[r2SCAN with half a core hole] In-Ga-Zn oxide (amorphous, 2:1:1 metal atomic ratio), O atom (of a hydroxyl; neighbours In at 2.20 Å (which has 5 O), Zn at 2.27 Å (4 O), In at 2.49 Å (6 O); H at 0.977 Å; 0.98 Å from the defect) at interstitial H (charge +1; as a hydroxyl; nearest metals Zn at 2.6 Å, In at 2.6 Å, In at 2.6 Å, Zn at 3.0 Å and Ga at 3.0 Å), 1 eV smearing, energy calibration from the experimental ZnO peak position (remark: such values missed their lab check; a learned potential made the glass): onset of the O K-edge absorption (where the cross-section reaches 0.25 Mb) = 532.63 eV, centroid of the O K-edge absorption (over 528 to 548 eV) = 539.36 eV, peak energy of the O K-edge absorption (the only peak) = 538.1 eV
[r2SCAN+rVV10] bare Ru(0001), band of the W-C stretch of C bonded to O and W (mixed with the skeletal bend at C bonded to O and Ru; 2 modes per cell) at the reacting site after the step W(CO)5* → W(CO)4* + CO* (earlier: W(CO)6 dissociates at its bond to CO), 1.0 nm² cell (remark: the product may have lower forms): mean length of the stretching bonds = 2.028 Å, Cartesian force constant between the bond's two atoms (along the bond) = 9.7 eV/Å², share of the named motion in the band = 53 %
[DFT (r2SCAN)] Zn2SnO4 (P4122) doped with Zr on 3.12% of the Zn sites (7.7×10²⁰ cm⁻³), periodic neutral impurity centers of point group 2, first coordination shell of 6 O, pristine r2SCAN lattice vectors, non-SOC calculation (remark: not checked against measurements; another form is close in energy, and other methods may prefer it): Fermi level above the conduction band edge (undoped host with as many electrons in jellium) = 1.388 eV
[r2SCAN+rVV10//rev-vdW-DF2] Mo(C6H6)2(ads) on the mixed Mo–Si termination of tetragonal MoSi2(110) (remark: the same calculation in rev-vdW-DF2 missed its lab check on binding energies): harmonic free energy of adsorption at 10 Pa (200 °C) = 0.27 eV, harmonic free energy of adsorption at 10 Pa (300 °C) = 0.52 eV, harmonic free energy of adsorption at 10 Pa (400 °C) = 0.76 eV
[DFT (r2SCAN)] m-hafnia, Ti-N pair (Ti_Hf–N_i), net magnetization 1 μB (q = 0), 0 μB (q = -1) (remark: one charge is never the lowest (negative U)): mass-weighted displacement ΔQ between the charge states (0/-1) = 3.19 amu^½ Å, largest displacement of an atom between the charge states (0/-1) = 0.30 Å
[DD-PBE0 on HSE06 geometries] 4H-silicon carbide, S-Ti pair (S_C–Ti_Si), 4H polytype, charge +1, spin 1/2, on the quasi-cubic site of C and the quasi-cubic site of Si, about Cs symmetry, nucleus: Si with 3 C at 1.84 to 1.85 Å and 1 S at 2.17 Å, 3.78 Å from the atom with the most spin, mean of 2 alike (remark: not fully relaxed; the isotropic part lacks core polarization): isotropic ²⁹Si hyperfine coupling a = -17.7 MHz, axial ²⁹Si hyperfine coupling b (A∥ = a + 2b) = -1.46 MHz
[r2SCAN on HSE06 geometries] α-aluminum oxide (space group #167), substitutional Mo impurity at the Al site, charge +1, spin 1, about C1 symmetry, nucleus: O with 3 Al at 1.85 to 2.01 Å and 1 Mo at 1.99 Å, 1.99 Å from the atom with the most spin (remark: in a test radical the isotropic part was over 25% off the all-electron value): isotropic ¹⁷O hyperfine coupling a = -4.95 MHz, axial ¹⁷O hyperfine coupling b (A∥ = a + 2b) = 3.08 MHz
[r2SCAN + T-matrix and Boltzmann transport] MgO (space group Fm-3m), Re on Mg's site, charge +2, 3 unpaired electrons, no free-carrier scattering, 1e20 defects/cm³ (remark: this method missed its lab check on dopants that give free carriers; leaves out scattering by the defect's spin or reorientation): mean phonon-defect scattering rate from the mass change alone (2 THz) = 9.9 ns⁻¹, mean phonon-defect scattering rate from the mass change alone (3 THz) = 420 ns⁻¹, mean phonon-defect scattering rate from the mass change alone (4 THz) = 200 ns⁻¹, mean phonon-defect scattering rate from the mass change alone (6 THz) = 47 ns⁻¹, mean phonon-defect scattering rate from the mass change alone (8 THz) = 27 ns⁻¹, mean phonon-defect scattering rate from the mass change alone (12 THz) = 22 ns⁻¹
[r2SCAN+rVV10] rearranged bare-surface C54-TiSi2(001) with 11.5 F atoms per nm² adsorbed, A = 1.57 nm² per surface cell (remark: a rebuilt layer, which a real surface needn't reach): mean Bader charge (added F bonded to 1 Si) = -0.85 e, mean F-Si bond length (added F bonded to 1 Si) = 1.578 Å
[ωB97X-D3(BJ)] gas-phase ligand-exchange reaction Zr(N(CH3)2)4 + SiH2Cl2 → Zr(N(CH3)2)3Cl + SiH2ClN(CH3)2: transition-state entropy at 298 K and 1 bar (relative to the separated reactants, singlet path, step 2 of 2) = -224.9 J/(mol K), zero-point contribution to the transition-state enthalpy (relative to the separated reactants, singlet path, step 2 of 2) = 14.9 kJ/mol
[r2SCAN+rVV10] Bi3SbTe6 (space group #166), substitutional Ge impurity at the Te site, ordered alloy, Wyckoff 6c, site NN: 3 Bi, d_avg = 3.07 Å: Bader charge of the Ge atom (defect charge +4) = 0.39 e, Bader charge of the Ge atom (defect charge -2) = -0.17 e
[HSE06 on r2SCAN geometries] In-Ga-Zn oxide (amorphous, 10:1:1 metal atomic ratio), O atom (bonded to 3 In and 1 Ga at 1.90 to 2.29 Å), defect-free quenched configuration #5 (remark: such values missed their lab check; a learned potential made the glass): quadrupole coupling C_Q of ¹⁷O = -1.69 MHz
[CCSD(T) with measured sublimation enthalpies and rev-vdW-DF2's formation energy of the solid] the reaction ScCp3(g) + 9/2 SiH2I2(g) → ScSi(s) + 7/2 SiI2(g) + 15/2 C2H2(g) + 9/2 H2(g) + 2 I(g): reaction enthalpy at 298 K = 23.87 eV
[DFT (r2SCAN)] amorphous Ga-Zn oxide (Ga:Zn = 1:5), Zn atom (bonded to 4 O; 3.88 Å from the defect) at interstitial H (charge -1; as a hydroxyl; nearest metals Zn at 2.4 Å, Zn at 2.4 Å, Zn at 2.5 Å, Ga at 2.6 Å and Zn at 2.8 Å) (remark: not checked against measurements; a learned potential made the glass; metals trap two of the electrons, and in HSE06 such forms are almost never as stable as charge +1; without the cell's charged background, about 0.2 eV higher per unit of positive charge; with the core hole its sign may differ): initial-state Zn 1s binding-energy shift (relative to its element's mean in the defect-free film) = 0.35 eV, initial-state Zn 1s binding-energy shift (relative to the same atom without the defect) = -0.08 eV
[PBEsol at r2SCAN's lattice] low quartz (silicon dioxide), Ga-S pair (Ga_Si–S_O), q = +1, point group C1: bond length S-O (at the defect) = 1.652 Å
[HSE06 at r2SCAN's lattice] hexagonal lanthana (space group #164), Al-N pair (Al_La–N_O), charge +2, at a 4-fold site of O, C1 symmetry, local vibrational mode: the 3rd highest of 5, mainly a stretch of O-Al (remark: its lab check passed, but had no case like this): harmonic wavenumber = 695 cm-1
[rev-vdW-DF2] pristine Ag(111), ordered monolayer of the carboxylic acid C13H23F3O2 (R-COOH → RCOO* + ½ H2, R = 12,12,12-trifluorododecyl), coverage 3.47 molecules nm⁻², 1 per surface cell (remark: this kind of calculation missed its lab check; such changes were mostly too negative): change in work function on coating = 0.44 eV
[hybrid DFT (HSE06)] chlorine–oxygen-vacancy complex in the vicinity of the Si(001)–HfSiO4 interface, in amorphous HfSiO4, 0.4 Å from interface 1, where the upper (001) face of Si meets HfSiO4 (remark: one site in one model; shallow levels aren't counted): stable charge across the gap of Si = 1 e
[ωB97M-V/SMD//B3LYP-D4] Si–O scission (cluster: Si(CH3)2(OH)-OSi(OH)3, model for: low-k OSG, etchant: aq. HF2⁻), explicit solvation by 3 further H2O, 1 mol dm⁻³ etchant, by an associative mechanism (remark: this method missed its lab check; no saddle was found, so a constrained structure stands in for it): electronic energy of the second transition state relative to the separated reactants (Si-O breaks and H transfer) = -13.3 kJ/mol
[transition-state theory with Eckart tunneling on ωB97M-V//ωB97X-D3(BJ)] the gas-phase protolysis Sn(CH3)4 + CH3C(O)OH → Sn(CH3C(O)O)(CH3)3 + CH4 (remark: this method missed its lab check on rates): log10 of the rate constant in cm³ molecule⁻¹ s⁻¹ (100 °C, high-pressure limit) = -28.7, log10 of the rate constant in cm³ molecule⁻¹ s⁻¹ (200 °C, high-pressure limit) = -25.7, log10 of the rate constant in cm³ molecule⁻¹ s⁻¹ (300 °C, high-pressure limit) = -23.8, log10 of the rate constant in cm³ molecule⁻¹ s⁻¹ (400 °C, high-pressure limit) = -22.3
[RPBE//r2SCAN+rVV10] otherwise hydrogen-terminated diamond(110), reaction BH3(g) → BH2* + H* (dissociative adsorption) at two bonded surface atoms (bare C and bare C), lateral cell area of 1.07 nm² (remark: not checked against measurements): adsorption energy before reaction (negative if bound) = -0.99 eV, reaction energy (from the separated reactants to the product) = -2.36 eV
[r2SCAN+rVV10//rev-vdW-DF2] solid Zr(C11H19O2)4 (C11H19O2 has SMILES CC(C)C(=O)C=C([O-])CC(C)(C)C), hypothetical C2/c molecular crystal with 2 formula units in the primitive cell, packing taken from the Hf analog (remark: the same calculation in rev-vdW-DF2 missed its lab check on differences between like compounds; melting and decomposition are ignored; a very soft mode may overstate the entropy and pressure): log10 of the vapor pressure in Pa (25 °C) = -13.6, log10 of the vapor pressure in Pa (200 °C) = -0.5, log10 of the vapor pressure in Pa (250 °C) = 1.6, log10 of the vapor pressure in Pa (300 °C) = 3.4, sublimation temperature at a vapor pressure of 1 Torr = 536 K
[ωB97X-D3(BJ)] vapor-phase H2S addition to OsO4 producing OsO3(OH)(SH): Hirshfeld charge on the Os in the first reactant = 0.97 e, H-S distance (reacting bond in the second reactant) = 1.34 Å, H-S Mayer bond order (reacting bond in the second reactant) = 0.99
[DD-RSH-CAM] B1 lead(II) sulfide, interstitial Si atom: distance from the Si atom to its nearest neighbour, S (charge +4) = 2.13 Å, distance from the Si atom to its nearest neighbour, S (charge +2) = 2.14 Å
[HISS] dangling bond of Ge3≡Ge• type near the Ge(001)/HfO2 interface, 0.6 Å into the Ge from interface 1, the upper (001) face of Ge against HfO2, total charge +1, reaction: Ge-H → bare Ge + H in a nearby bond (remark: one path at one site in one model; an end point may not be fully relaxed; may include a change elsewhere in the stack; not checked against measurements): energy of the final state relative to the neutral passivated site alone and a hole at the valence edge of Ge = 1.34 eV
[harmonic transition-state theory on RPBE//rev-vdW-DF2] the reaction Ru(tmm)(CO)3* → Ru(CH2C(CH)CH2)(CO)3* + H* on Al-terminated RuAl(100) precovered with 16.1 H per nm², 1.61 nm² cell, tmm: trimethylenemethane (remark: may be too fast, as any rise to the separated fragments isn't counted): log10 of the forward rate constant in s⁻¹ (200 °C) = 1.9, log10 of the forward rate constant in s⁻¹ (300 °C) = 3.9, log10 of the forward rate constant in s⁻¹ (400 °C) = 5.3
[DFT (r2SCAN)] In-Ga-Zn oxide (amorphous, 3:1:1 metal atomic ratio), O atom (bonded to 2 In and 2 Ga; 3.82 Å from the defect) at interstitial H (charge -1; as a hydroxyl; nearest metals Ga at 2.6 Å, Ga at 2.7 Å, In at 2.7 Å, In at 2.8 Å and In at 3.2 Å) (remark: not checked against measurements; a learned potential made the glass; metals trap two of the electrons, and in HSE06 such forms are almost never as stable as charge +1; without the cell's charged background, about 0.2 eV higher per unit of positive charge; with the core hole its sign may differ): initial-state O 1s binding-energy shift (relative to its element's mean in the defect-free film) = 0.51 eV, initial-state O 1s binding-energy shift (relative to the same atom without the defect) = -0.09 eV
[HSE06 on r2SCAN geometries] In-Ga-Zn oxide (amorphous, 1:2:1 metal atomic ratio), Zn atom (bonded to 4 O at 1.93 to 2.02 Å), defect-free quenched configuration #6 (remark: such values missed their lab check; a learned potential made the glass): quadrupole coupling C_Q of ⁶⁷Zn = -14.0 MHz
[DFT (r2SCAN)] In-Ga-Zn oxide (amorphous, 1:4:1 metal atomic ratio), H atom (neighbours Ga at 1.60 Å (which has 3 O), In at 2.06 Å (5 O); nearest O at 2.66 and 2.69 Å) at an O vacancy holding one H (charge 0; as H on metal; the missing O was bonded to 1 In and 2 Ga; nearest metals Ga at 1.7 Å, In at 2.2 Å, Ga at 2.9 Å, Ga at 3.2 Å and Ga at 3.6 Å) (remark: a learned potential made the glass; it may ionize in a larger cell; this form is never the stable one in HSE06): net s spin on the atom (in its PAW sphere) = 0.001 electrons
[PW6B95-D3(BJ)//ωB97X-D3(BJ)] the reactant complex of the gas-phase protolysis IrCl(CO)3 + H2O2 → Ir(OOH)(CO)3 + HCl, singlet (remark: not checked against measurements): enthalpy at 298 K relative to the separated reactants = -21.8 kJ/mol
[CCSD(T)//ωB97X-D3(BJ)] gas-phase dissociative electron attachment e⁻ + TeMePh → TeMe⁻ + Ph (remark: not checked against measurements): thermochemical threshold energy at 0 K = 1.03 eV
[DFT (r2SCAN)] cubic scandia (space group #206), Al-vacancy pair (Al_Sc–Va_O), +2 charge state, on the scandium site with 6 oxygen neighbors between 2.08 and 2.16 Å (remark: such values missed their lab check): initial-state O 1s binding-energy shift from the perfect crystal (one atom 3.3 Å from the defect's centre) = 0.69 eV, initial-state O 1s binding-energy shift from the perfect crystal (one atom 4.4 Å from the defect's centre, the lower in value of 2 sorts there) = 0.43 eV, initial-state O 1s binding-energy shift from the perfect crystal (one atom 4.4 Å from the defect's centre, the higher in value of 2 sorts there) = 0.68 eV, initial-state O 1s binding-energy shift from the perfect crystal (one atom 4.7 Å from the defect's centre) = 0.70 eV, initial-state O 1s binding-energy shift from the perfect crystal (one atom 5.1 Å from the defect's centre) = 0.66 eV